Calculated properties

- MgCdZn4Te6 in P3m1: r2SCAN meta-GGA E_form -0.62 eV/atom
- GeSe2 in Fdd2, +5.4% shear strain between [100] and [010]: HSE06 hybrid DFT calculated band-gap energy 2.46 eV; vs measured: unstrained GeSe2 (amorphous): optical gap 2.2 eV (optical absorption)
- SrPb2SnTe3S in Pm, +2% uniaxial strain along [100]: HSE06 hybrid DFT calculated band-gap energy 1.14 eV
- PdAu5Ga2Bi2 in P3m1: PET-OMat-S (machine-learned potential) (remark: doubtful: it relaxed to a cell whose proportions differ from the given one's by over 8%) lowest zone-center optical phonon frequency (negative if imaginary) 12.69 cm-1